DFT results

PBEsol (partly with r2SCAN force constants) + T-matrix and Boltzmann transport predicts that the Sb_In defect in bixbyite In₂O₃ (In site with S₆ symmetry, charge state +2, free-carrier scattering neglected, defect concentration 1 × 10²⁰ cm⁻³) (remark: the same calculation in r2SCAN missed its lab check on dopants that give free carriers; the defect's scattering is probably a little low) has an average phonon-defect scattering rate at 0.5 THz due to force-constant changes only of 0.0072 ns⁻¹, an average phonon-defect scattering rate at 1 THz due to force-constant changes only of 0.12 ns⁻¹, an average phonon-defect scattering rate at 1.5 THz due to force-constant changes only of 0.62 ns⁻¹, an average phonon-defect scattering rate at 2 THz due to force-constant changes only of 2.1 ns⁻¹, an average phonon-defect scattering rate at 3 THz due to force-constant changes only of 23 ns⁻¹ and an average phonon-defect scattering rate at 4 THz due to force-constant changes only of 43 ns⁻¹.
PBEsol (partly with r2SCAN force constants) + T-matrix and Boltzmann transport predicts that the La_Ga defect in ZnInGaO₄ (space group R3m) (ordered structure, neutral charge state, defect concentration 1×10²⁰ cm⁻³) (remark: the same calculation in r2SCAN missed its lab check; the real, disordered material conducts heat much less well) has an average phonon-defect scattering rate at 0.5 THz due to force-constant changes only of 0.016 ns⁻¹, an average phonon-defect scattering rate at 1 THz due to force-constant changes only of 0.31 ns⁻¹, an average phonon-defect scattering rate at 1.5 THz due to force-constant changes only of 2.5 ns⁻¹, an average phonon-defect scattering rate at 2 THz due to force-constant changes only of 72 ns⁻¹, an average phonon-defect scattering rate at 3 THz due to force-constant changes only of 67 ns⁻¹ and an average phonon-defect scattering rate at 4 THz due to force-constant changes only of 53 ns⁻¹.
HSE06 (partly with r2SCAN force constants) + T-matrix and Boltzmann transport gives interstitial F in β-Ga2O3 (space group C2/m) (charge -1, no free-carrier scattering, 1e20 defects/cm³) (remark: the same calculation in r2SCAN missed its lab check on dopants that give free carriers; the defect's scattering is probably a little low) an average phonon-defect scattering rate at 1.5 THz due to force-constant changes only of 1.4 ns⁻¹, an average phonon-defect scattering rate at 2 THz due to force-constant changes only of 7.8 ns⁻¹, an average phonon-defect scattering rate at 3 THz due to force-constant changes only of 30 ns⁻¹, an average phonon-defect scattering rate at 4 THz due to force-constant changes only of 88 ns⁻¹ and an average phonon-defect scattering rate at 6 THz due to force-constant changes only of 77 ns⁻¹.
HSE06 (partly with r2SCAN force constants) + T-matrix and Boltzmann transport gives the W_Al defect in zinc-blende AlP (space group F4̄3m) (defect charge +1, spin moment 2 μB, concentration 1·10²⁰ cm⁻³, neglecting scattering by free electrons and holes) (remark: the same calculation in r2SCAN missed its lab check on dopants that give free carriers; the defect's scattering is probably a little low; leaves out scattering by the defect's spin or reorientation) an average phonon-defect scattering rate at 1 THz due to force-constant changes only of 0.038 ns⁻¹, an average phonon-defect scattering rate at 1.5 THz due to force-constant changes only of 0.21 ns⁻¹, an average phonon-defect scattering rate at 2 THz due to force-constant changes only of 0.77 ns⁻¹, an average phonon-defect scattering rate at 3 THz due to force-constant changes only of 5.2 ns⁻¹, an average phonon-defect scattering rate at 4 THz due to force-constant changes only of 20 ns⁻¹ and an average phonon-defect scattering rate at 6 THz due to force-constant changes only of 31 ns⁻¹.
HSE06 (partly with r2SCAN force constants) + T-matrix and Boltzmann transport gives the Mo_Si defect in 4H-SiC (polytype 4H, quasicubic silicon site, charge-neutral with 2 unpaired electrons, 1×10^20 defects per cm³) (remark: the same calculation in r2SCAN missed its lab check; leaves out scattering by the defect's spin or reorientation; from a small supercell, whose images affect the defect strongly) an average phonon-defect scattering rate at 2 THz due to force-constant changes only of 0.22 ns⁻¹, an average phonon-defect scattering rate at 3 THz due to force-constant changes only of 1.3 ns⁻¹, an average phonon-defect scattering rate at 4 THz due to force-constant changes only of 6.3 ns⁻¹, an average phonon-defect scattering rate at 6 THz due to force-constant changes only of 130 ns⁻¹, an average phonon-defect scattering rate at 8 THz due to force-constant changes only of 120 ns⁻¹ and an average phonon-defect scattering rate at 12 THz due to force-constant changes only of 47 ns⁻¹.
PBEsol (partly with r2SCAN force constants) + T-matrix and Boltzmann transport predicts that the B_As defect in zinc-blende InAs (defects of charge -2 at 1 × 10²⁰ cm⁻³, no scattering by free electrons or holes) (remark: the same calculation in r2SCAN missed its lab check on dopants that give free carriers; the defect's scattering is probably a little low; the host's gap nearly or wholly closes in this functional) has an average phonon-defect scattering rate at 0.5 THz due to force-constant changes only of 0.041 ns⁻¹, an average phonon-defect scattering rate at 1 THz due to force-constant changes only of 1.8 ns⁻¹, an average phonon-defect scattering rate at 1.5 THz due to force-constant changes only of 39 ns⁻¹ and an average phonon-defect scattering rate at 2 THz due to force-constant changes only of 51 ns⁻¹.
HSE06 (partly with r2SCAN force constants) + T-matrix and Boltzmann transport predicts that the Fe_Si defect in diamond cubic Si (space group Fd3̄m) (q = -1, S = 1/2, n_def = 1 × 10²⁰ cm⁻³, no scattering by free electrons or holes) (remark: the same calculation in r2SCAN missed its lab check on dopants that give free carriers; leaves out scattering by the defect's spin or reorientation; rough, as its electronic state depends on the k-points) has an average phonon-defect scattering rate at 1 THz due to force-constant changes only of 6.8 ns⁻¹, an average phonon-defect scattering rate at 1.5 THz due to force-constant changes only of 130 ns⁻¹, an average phonon-defect scattering rate at 2 THz due to force-constant changes only of 720 ns⁻¹, an average phonon-defect scattering rate at 3 THz due to force-constant changes only of 85 ns⁻¹, an average phonon-defect scattering rate at 4 THz due to force-constant changes only of 130 ns⁻¹ and an average phonon-defect scattering rate at 6 THz due to force-constant changes only of 110 ns⁻¹.
HSE06 (partly with r2SCAN force constants) + T-matrix and Boltzmann transport predicts that the N_O defect in B1 MgO (1 × 10²⁰ cm⁻³ neutral defects, each with 1 unpaired spin) (remark: the same calculation in r2SCAN missed its lab check; leaves out scattering by the defect's spin or reorientation; the change in the bonds probably reaches beyond the atoms calculated) has an average phonon-defect scattering rate at 2 THz due to force-constant changes only of 0.56 ns⁻¹, an average phonon-defect scattering rate at 3 THz due to force-constant changes only of 3.2 ns⁻¹, an average phonon-defect scattering rate at 4 THz due to force-constant changes only of 12 ns⁻¹, an average phonon-defect scattering rate at 6 THz due to force-constant changes only of 64 ns⁻¹, an average phonon-defect scattering rate at 8 THz due to force-constant changes only of 61 ns⁻¹ and an average phonon-defect scattering rate at 12 THz due to force-constant changes only of 76 ns⁻¹.
r2SCAN + T-matrix and Boltzmann transport predicts that Sb on Ge's site in zinc-blende GeSi (space group F-43m) (ordered model, charge +1, no free-carrier scattering, 1e20 defects/cm³) (remark: this method missed its lab check on dopants that give free carriers; the real, disordered material conducts heat much less well) has an average phonon-defect scattering rate at 0.5 THz due to force-constant changes only of 0.00033 ns⁻¹, an average phonon-defect scattering rate at 1 THz due to force-constant changes only of 0.0060 ns⁻¹, an average phonon-defect scattering rate at 1.5 THz due to force-constant changes only of 0.041 ns⁻¹, an average phonon-defect scattering rate at 2 THz due to force-constant changes only of 0.22 ns⁻¹, an average phonon-defect scattering rate at 3 THz due to force-constant changes only of 5.0 ns⁻¹ and an average phonon-defect scattering rate at 4 THz due to force-constant changes only of 4.1 ns⁻¹.
r2SCAN + T-matrix and Boltzmann transport predicts that the Oᵢ defect in beta-Si₃N₄ (space group P6₃/m) (electrically neutral, 1x10^20 defects/cc) (remark: this method missed its lab check; this method makes the pure crystal's conductivity far too high) has an average phonon-defect scattering rate at 2 THz due to force-constant changes only of 0.11 ns⁻¹, an average phonon-defect scattering rate at 3 THz due to force-constant changes only of 2.6 ns⁻¹, an average phonon-defect scattering rate at 4 THz due to force-constant changes only of 2.0 ns⁻¹, an average phonon-defect scattering rate at 6 THz due to force-constant changes only of 15 ns⁻¹, an average phonon-defect scattering rate at 8 THz due to force-constant changes only of 44 ns⁻¹ and an average phonon-defect scattering rate at 12 THz due to force-constant changes only of 57 ns⁻¹.
PBEsol (partly with r2SCAN force constants) + T-matrix and Boltzmann transport predicts that In on Zn's site in wurtzite ZnO (space group P63mc) (charge +1, no free-carrier scattering, 1e20 defects/cm³) (remark: the same calculation in r2SCAN missed its lab check on dopants that give free carriers; the defect's scattering is probably a little low; the longest shear waves are probably too slow) has an average phonon-defect scattering rate at 0.5 THz due to force-constant changes only of 0.010 ns⁻¹ and an average phonon-defect scattering rate at 1 THz due to force-constant changes only of 0.15 ns⁻¹.
r2SCAN + T-matrix and Boltzmann transport predicts that W on C's site in C (space group Fd-3m) (charge +1, 1 unpaired electron, no free-carrier scattering, 1e20 defects/cm³) (remark: this method missed its lab check on dopants that give free carriers; leaves out scattering by the defect's spin or reorientation; rough, as its electronic state depends on the k-points; the force constants are rough) has an average phonon-defect scattering rate at 4 THz due to force-constant changes only of 3.2 ns⁻¹, an average phonon-defect scattering rate at 6 THz due to force-constant changes only of 25 ns⁻¹, an average phonon-defect scattering rate at 8 THz due to force-constant changes only of 170 ns⁻¹, an average phonon-defect scattering rate at 12 THz due to force-constant changes only of 400 ns⁻¹, an average phonon-defect scattering rate at 16 THz due to force-constant changes only of 250 ns⁻¹ and an average phonon-defect scattering rate at 24 THz due to force-constant changes only of 130 ns⁻¹.